DFT results

Calculations on an In atom (bonded to 6 O; to 5 O without the defect; 2.61 Å from the defect) at an O vacancy holding two H (charge 0; as two H on metals; the missing O was bonded to 4 In; nearest metals In at 1.7 Å, In at 2.4 Å, In at 2.4 Å, In at 2.8 Å and Zn at 3.7 Å) in amorphous In-Zn oxide (In:Zn = 2:1) with r2SCAN (remark: not checked against measurements; a learned potential made the glass; includes a lasting rearrangement of the glass; with the core hole its sign may differ) yield an initial-state In 1s binding-energy shift (relative to its element's mean in the defect-free film) of 0.38 eV and an initial-state In 1s binding-energy shift (relative to the same atom without the defect) of 0.41 eV.